DFT results

When rhombohedral MoGeO2 (space group R-3m) is calculated with WC, the average electron speed at the Fermi level is 6.175 10⁵ m/s.

We ran r2SCAN+SOC on HfNb2Au (space group P4/mmm) (remark: doubtful) and found that its average electron speed at the Fermi level is 3.057 10⁵ m/s.

We ran DFT-PBEsol on tetragonal In2PtAg (space group P4/mmm) (remark: doubtful) and found that its average electron speed at the Fermi level is 8.498 10⁵ m/s.

We ran MS0 on cubic IrGe2 (space group Fm-3m) (remark: doubtful) and found that its average electron speed at the Fermi level is 7.427 10⁵ m/s.

We ran SOGGA on tetragonal Zr2AgCd (space group P4/mmm) (cell parameters taken from Zr2AgZn) and found that its average electron speed at the Fermi level is 3.917 10⁵ m/s.

When trigonal PbP (space group P-3m1) is calculated with rVV10, the average electron speed at the Fermi level is 6.818 10⁵ m/s.

When cubic Ti3Sn (space group Pm-3m) (-0.5% uniaxial strain parallel to [111]) is calculated with vdW-DF-cx (remark: doubtful), the average electron speed at the Fermi level is 1.903 10⁵ m/s.

We ran DFT (r2SCAN) on La2YCd (space group P4/mmm) and found that its average electron speed at the Fermi level is 2.685 10⁵ m/s, its intraband plasma frequency ωp (isotropic average) is 3.332 eV, its in-plane Drude plasma frequency is 3.130 eV, its Drude plasma frequency for light polarized along c is 3.701 eV, its bulk resistivity × MFP, directional mean is 15.65 10⁻¹⁶ Ω m² and its ρλ perpendicular to the c-axis is 17.81 10⁻¹⁶ Ω m².

We ran HSEsol on tetragonal CaZrCu2 (space group P4/mmm) (cell parameters taken from CaZrIr2) (remark: doubtful) and found that its average electron speed at the Fermi level is 4.154 10⁵ m/s.

We ran DFT-PBEsol on tetragonal HfMg (space group P4/nmm) (cell parameters taken from HfCd) (remark: doubtful) and found that its average electron speed at the Fermi level is 4.030 10⁵ m/s.

When tetragonal La2RuPd (space group P4/mmm) is calculated with DFT-PBEsol (remark: doubtful), the average electron speed at the Fermi level is 3.933 10⁵ m/s.

We ran DFT (r2SCAN) on NiAs-type ScTe (space group P63/mmc) (+1% uniaxial strain along [1-100]) (remark: doubtful) and found that its average electron speed at the Fermi level is 2.917 10⁵ m/s.

When rhombohedral NiSn2 (space group R-3m) (cell parameters taken from AuSn2) is calculated with hybrid DFT (HSE06) (remark: doubtful), the average electron speed at the Fermi level is 9.560 10⁵ m/s.

We ran DFT (LDA) on tetragonal HfTi2In (space group P4/mmm) (remark: doubtful) and found that its average electron speed at the Fermi level is 2.352 10⁵ m/s.

When delafossite PtCoO2 (+3% biaxial strain parallel to (10-10)) is calculated with DFT-PBEsol, the average electron speed at the Fermi level is 4.623 10⁵ m/s, the strain energy per atom is 28.88 meV per atom and the ⟨σ∥⟩ (tension positive) is 14.49 GPa.

We ran AM05 on tetragonal Zr2ReRh (space group P4/mmm) (cell parameters taken from Zr2FeRh) (remark: doubtful) and found that its average electron speed at the Fermi level is 4.654 10⁵ m/s.